{"compound": "(1 1 2) tetragonal Al2GaTa surface", "space_group": "I4/mmm", "method": "r2SCAN", "work function [eV]": 4.36}
{"compound": "Ce3OsSi", "space_group": "Fmmm", "system": "(115) surface", "method": "r2SCAN", "work function [eV]": 2.94}
{"compound": "(1 1 0) tetragonal NbSe4 surface", "space_group": "P4/mcc", "method": "r2SCAN", "work function [eV]": 4.20}
{"compound": "(10-10) hexagonal Ti3Zr surface", "space_group": "P63/mmc", "method": "r2SCAN", "work function [eV]": 3.77}
{"compound": "(1 2 0) orthorhombic Co2GeP surface", "space_group": "Pmn21", "system": "NM calculation", "method": "r2SCAN", "work function [eV]": 5.07}
{"compound": "(1 1 3) tetragonal Ga5NiSc surface", "space_group": "P4/mmm", "system": "NM calculation", "method": "r2SCAN", "work function [eV]": 4.20}
{"compound": "(0001) hexagonal Sc3Sn surface", "space_group": "P63/mmc", "method": "r2SCAN", "work function [eV]": 3.70}
{"compound": "(1 0 1) monoclinic Co4FeGa surface", "space_group": "C2/m", "method": "r2SCAN", "work function [eV]": 4.76}
{"compound": "Fe13Ge2", "space_group": "C2/m", "system": "(010) surface", "method": "r2SCAN", "work function [eV]": 4.64}
{"compound": "Fe5Ge2", "space_group": "R-3m", "system": "(0001) surface", "method": "r2SCAN+rVV10", "work function [eV]": 4.20}
{"compound": "(1 1 1) alpha-AsRh2 surface", "method": "r2SCAN", "work function [eV]": 4.69}
{"compound": "(1 2 0) tetragonal Hf5Te4 surface", "space_group": "I4/m", "method": "r2SCAN+rVV10", "work function [eV]": 3.48}
{"compound": "(1 1 6) tetragonal Al5HfNi2 surface", "space_group": "I4/mmm", "system": "NM calculation", "method": "r2SCAN", "work function [eV]": 4.26}
{"compound": "(0 1 0) orthorhombic NTiZnZr surface", "space_group": "Cmcm", "method": "r2SCAN", "work function [eV]": 4.79}
{"compound": "(1 2 0) tetragonal FeIr4 surface", "space_group": "I4/m", "method": "r2SCAN", "work function [eV]": 4.94}
{"compound": "(1 1 -2) monoclinic TiV5 surface", "space_group": "C2/m", "method": "r2SCAN", "work function [eV]": 4.49}
{"compound": "(1 1 3) tetragonal Mn2Pt9Ta surface", "space_group": "P4/mmm", "method": "r2SCAN", "work function [eV]": 5.17}
{"compound": "(2 1 0) cubic BaGePt surface", "space_group": "P213", "method": "r2SCAN", "work function [eV]": 3.16}
{"compound": "(1 1 1) cubic Ca3H8La surface", "space_group": "Pm-3m", "method": "r2SCAN", "work function [eV]": 2.78}
{"compound": "(3 0 1) tetragonal CrV8 surface", "space_group": "I4/mmm", "method": "r2SCAN", "work function [eV]": 4.81}
{"compound": "(1 0 0) monoclinic IrNi5 surface", "space_group": "C2/m", "method": "r2SCAN", "work function [eV]": 4.48}
{"compound": "MnGaSi", "space_group": "I4/mmm", "system": "(001) surface, no spin", "method": "r2SCAN", "work function [eV]": 3.54}
{"compound": "Fe3Ir4", "space_group": "I4/mmm", "system": "(105) surface", "method": "r2SCAN", "work function [eV]": 4.77}
{"compound": "(11-20) hexagonal Mn3SiW2 surface", "space_group": "P63/mmc", "method": "r2SCAN", "work function [eV]": 4.05}